Computed values

1. Mn5Si3O12 in Ia-3d: GGA-PBE bulk elastic modulus 132 GPa [experiment: bulk modulus = 151.6 GPa (garnet, single crystal, K0' = 6.4, high-pressure X-ray diffraction)]
2. inverse spinel iron orthotitanate in Imma: BLYP bulk elastic modulus 148 GPa [experiment: Fe2TiO4 (spinel, Fd-3m): bulk modulus = 121 GPa]